First-principles data

LuH2O2Cl [P2_1/m]; hybrid DFT (HSE06); calculated band gap 6.4 eV